{"compound": "intermetallic Fe₃CoNi₈", "space_group": "Pmmm", "system": "Al atom occupying a Ni lattice site (Al(Ni)) (site 2 of 5), dopant: Al, 6.25%", "method": "DFT (PBEsol)", "electronic density of states near the Fermi level (within about 0.4 eV) [states/eV per atom]": 0.872, "spin polarization near the Fermi level [%]": -53.61, "total spin magnetic moment of the cell [μB]": 28.15, "maximum atom-resolved spin moment [μB]": 2.834}
{"compound": "NbWS₃Se", "space_group": "P3m1", "system": "neutral Se-on-S antisite defect (Se(S)) (site 1 of 3), 24-site supercell, all Δμ = 0 relative to the elemental phases", "method": "PBE+D3(BJ)", "defect formation enthalpy ΔH_f [eV]": 0.5}
{"compound": "intermetallic Mg₅In", "space_group": "P-62m", "method": "r2SCAN meta-GGA", "cell parameter a [Å]": 5.499, "c-axis length [Å]": 5.123}
{"compound": "SiTe₂(110) surface", "space_group": "I-42d", "system": "6.7 Å thin film", "method": "DFT (PBEsol)", "VBM depth below vacuum [eV]": 5.2}